formula; system; functional; remark; result
reaction MoCl₄* + Zn* → MoCl₃* + ZnCl* on Mo(110) precovered with 14.3 Zn per nm²; surface cell area 1.12 nm²; harmonic transition-state theory on RPBE//rev-vdW-DF2; may be too fast, as any rise to the separated fragments isn't counted; "log10 of the forward rate constant in s⁻¹ (200 °C, per site at unit coverages) 7.0; log10 of the forward rate constant in s⁻¹ (300 °C, per site at unit coverages) 8.1; log10 of the forward rate constant in s⁻¹ (400 °C, per site at unit coverages) 8.9"
dissociation of adsorbed IrF₆ into adsorbed IrF₅ and F on CH₃-precovered Ir(111) (5.8 CH₃ per nm²); surface cell area 1.03 nm²; harmonic transition-state theory on RPBE//rev-vdW-DF2; "the saddle has no imaginary mode on a rigid slab; may be too fast, as any rise to the separated fragments isn't counted"; "log10 of the forward rate constant in s⁻¹ (200 °C) 3.9; log10 of the forward rate constant in s⁻¹ (300 °C) 5.4; log10 of the forward rate constant in s⁻¹ (400 °C) 6.4; log10 of the reaction probability per collision from the gas (300 °C, if the layer doesn't block it) -5.6"